Calculated properties

According to r²SCAN+rVV10, Br2Cl4K2PbSn (P2_1/c) has a volume per atom of 31.8 Å3/atom.
According to r²SCAN, H12KMg4Na3 (Im-3) has a volume per atom of 11.4 Å3/atom.
At the r²SCAN level, Sc2Pt8Si3Bi2 (Cmce) shows a volume per atom of 18.1 Å3/atom.
At the r²SCAN+rVV10 level, MgNi3Sb3ZnZr (Cm) shows a volume per atom of 18.1 Å3/atom.
At the HSE06 level, MgCd5Sn6As12 (C2) shows a volume per atom of 28.2 Å3/atom.
According to r²SCAN, Ge3PSi12Zr8 (Pmm2) has a volume per atom of 17.0 Å3/atom.
At the r²SCAN+rVV10 level, Bi3GaK2Zn2 (Cmcm) shows a volume per atom of 37.0 Å3/atom.
According to r²SCAN, C6Sc6U (P1) has a volume per atom of 14.4 Å3/atom.